DFT results

r²SCAN+D3(BJ)-ATM+SOC run on ordered Sc0.4In0.6N(11-20) surface (R3m), 7.0 Å film finished: calculated direct band gap = 1.230 eV